Calculated properties

When InGaAl2Sb4 [P-4m2] is calculated with PET-OMAD-S+D3(BJ) (machine-learned potential), the bulk modulus is 52 GPa.
We ran HISS+SOC on CsCP [R3m] and found that its bulk modulus is 7 GPa.
We ran SevenNet-l3i5+D3(BJ) (machine-learned potential) on GaAsSiS [P3m1] and found that its bulk modulus is 41 GPa.
When Al2NiTa [P4/mmm] is calculated with HSE06, the bulk modulus is 170 GPa.
When ZnMgLi2 [Fm-3m] is calculated with PET-OMAD-S (machine-learned potential), the bulk modulus is 32 GPa.
We ran PBEsol on PtPd2Rh3O6 [C2/m] and found that its bulk modulus is 212 GPa.
We ran PBEsol on RbTlS2 [P-6m2] and found that its bulk modulus is 21 GPa.
When PtWNb6 [I4/mmm] is calculated with PBEsol, the bulk modulus is 215 GPa.
We ran r2SCAN on SnCaNa2STe3 [Cm] and found that its bulk modulus is 22 GPa.
We ran PET-OMAD-S (machine-learned potential) on Ti3ZnB4 [Pmmm] and found that its bulk modulus is 186 GPa.
We ran LDA on Ti4BN3 [Pm-3m] and found that its bulk modulus is 289 GPa.
When AuNbZr2N [P4/mmm] is calculated with MACE-MPA-0 (machine-learned potential), the bulk modulus is 162 GPa.
When Tl2LaCsI6 [R3] is calculated with SevenNet-0 (machine-learned potential), the bulk modulus is 9 GPa.
When W4Rh [R-3m] is calculated with PBEsol, the bulk modulus is 306 GPa.
When Sn3GeS4 [Pm] is calculated with rVV10, the bulk modulus is 31 GPa.
When Fe3Al2Pb [P-6m2] is calculated with MACE-MPA-0 (machine-learned potential), the bulk modulus is 95 GPa.